Calculated properties

## Pb<sub>2</sub>Lu<sub>2</sub>O<sub>7</sub> [Fd-3m]
r²SCAN results
formation energy: -2.3 eV/atom